Simulation summary

an adatom of Sn on free-standing monolayer h-BN by r2SCAN+rVV10+SOC (remark: the conduction band edge is a weakly bound state; such values missed their lab check) → (+2/+1) CTL below the CBM 6.99 eV, (+1/0) CTL below the CBM 4.43 eV, (0/-1) CTL below the CBM 0.90 eV
aluminum at the Σ13 (431)[-111] symmetric tilt boundary of face-centered cubic Cu, replacing copper 1.3 Å from the grain-boundary plane, one solute atom for every 0.98 nm² by DFT (r2SCAN) (remark: this method missed its lab check) → impurity segregation energy with respect to the substitutional position in bulk Cu (negative = attractive) -0.05 eV
diamond-cubic Ge [Fd-3m], P on Ge's site next to Si on Ge's site, at the measured lattice, charge +1, atom: P with 1 Si at 2.35 Å and 3 Ge at 2.43 Å, part of the defect by DFT (r2SCAN) → P Bader charge q (ground state) -0.81 e
amorphous SiO2 film surface with an areal OH density of 4.1/nm², reaction [C4H7O2]* + Ru(tmm)(CO)3 → [C4H7O2]Ru(tmm)(CO)2* + CO (Ru(tmm)(CO)3 = tricarbonyl(trimethylenemethane)ruthenium) at a full inhibitor layer of butanoic acid (bound by nPrCOOH + OH* → C4H7O2* + H2O; 3.4 per nm²), less one molecule per cell,, 1.45 nm² surface unit cell by rev-vdW-DF2//r2SCAN+rVV10 (remark: not checked against measurements; one patch of a glass that a learned potential made; the slab has a lower form) → energy of the adsorbed products relative to the separated reactants 0.78 eV
low-density amorphous InGaZnO4 (5.24 g/cm³), O atom (bonded to 2 Ga and 1 Zn; 3.74 Å from the defect) at an O vacancy holding one H (charge -1; as H on metal; the missing O was bonded to 2 In and 2 Zn; nearest metals In at 1.5 Å, In at 2.1 Å, Zn at 2.5 Å, Zn at 2.6 Å and Ga at 3.9 Å) by DFT (r2SCAN) (remark: such values missed their lab check; a learned potential made the glass; metals trap two of the electrons, and in HSE06 such forms are almost never as stable as charge +1) → ¹⁷O C_Q 3.88 MHz, quadrupolar asymmetry 0.42
gaseous GeCl2(NMe3) by PBE0-D3(BJ) → Ge-Cl bond distance, center to ligand 2.245 Å, Ge-N bond distance, center to ligand 2.204 Å, IAO partial charge of the central Ge atom 0.50 e, Bader charge of the central Ge atom 1.11 e
amorphous MoO3 with an OH density of 4.1 nm⁻², as a model of native Mo oxide, bis(acetylacetonato)dicarbonylruthenium adsorbed, 1.46 nm² surface unit cell by transition-state theory on rev-vdW-DF2//r2SCAN+rVV10 (remark: not checked against measurements; one patch of a glass that a learned potential made) → activation energy for molecular desorption from the Arrhenius equation at 250 °C 0.97 eV, lg(k_des/s⁻¹), molecular desorption, T = 150 °C 8.2, lg(k_des/s⁻¹), molecular desorption, T = 250 °C 10.5, lg(k_des/s⁻¹), molecular desorption, T = 350 °C 12.0, lg(k_des/s⁻¹), molecular desorption, T = 450 °C 13.0
atomic C adsorbed on Al-terminated θ-CuAl2(001) precovered with 10.9 O per nm², 1.46 nm² surface supercell by rev-vdW-DF2 (remark: the surface itself rearranges; the layer rearranges into a higher form than its reference, and a lower one may exist; the layer has a lower arrangement that the search missed; may include a further rebuilding of the surface) → shortest C–Al bond length between adsorbate and surface 1.88 Å, shortest C–Cu bond length between adsorbate and surface 2.21 Å